First-principles data

compound  symmetry  system  method  remark  result
Cd$_{4}$MgSe$_{2}$Te$_{3}$  Imm2  -  PET-OMat-S (machine-learned potential)  -  formation energy from the elements -0.60 eV per atom
HfZr$_{2}$S$_{2}$Se$_{4}$  P3m1  +0.75% (0001) biaxial strain  r2SCAN+D3(BJ)  without LO-TO splitting  highest-frequency Γ mode without LO–TO splitting 317 1/cm
CrCo5  P-62m  on the lattice of CrIr5  r2SCAN meta-GGA  doubtful  DOS near E$_{F}$ (about ±0.2 eV) 0.983 states/eV per atom; spin polarization near E$_{F}$ -51.12 %; maximum local spin moment 3.567 μB
Ag$_{3}$Bi  Pmmn  -  HSE06 hybrid DFT  without LO-TO splitting  highest-frequency Γ mode without LO–TO splitting 125 1/cm